Crystal; Space group; Case; Theory; Remark; Energy difference ΔE with respect to the C2/m arrangement having 67% dissimilar-atom pairs [meV per atom]
zirconium tin platinum sulfide (Zr₂SnPtS₈); C2/m, No. 12; C2/m site ordering, fraction of unlike pairs = 33%; revPBE; doubtful: it includes the strain energy of another functional's geometry; -24.42
Li3SbNi2O6; C2/m; C2/m order with 56% unlike pairs; LDA+U; doubtful: it includes the strain energy of another functional's geometry; 42.70